DFT results

1. ZnWO3 (R-3c), +1.5% uniaxial deformation along [11-20], cell otherwise fixed: GGA-PBE N(E) within ~0.2 eV of E_F 0.420 states/eV per atom
2. Pd2Ni2GeSi3 (Pm), (010) in-plane biaxial strain of -0.75%: GGA-PBEsol N(E) within ~0.2 eV of E_F 0.249 states/eV per atom, strain energy E_s 0.918 meV atom⁻¹, direction-averaged in-plane stress σ_ip (positive for tension) -1.396 GPa
3. MoReS2Se2 (P-6m2), (0001) in-plane biaxial strain of +3.6%: DFT-LDA N(E) within ~0.2 eV of E_F 0.611 states/eV per atom
4. CuGe2SnO5 (P3m1), +1.5% uniaxial strain along [1-100]: rev-vdW-DF2 N(E) within ~0.2 eV of E_F 0.264 states/eV per atom, strain energy E_s 1.168 meV atom⁻¹, applied uniaxial stress (σ > 0 for tension) 1.658 GPa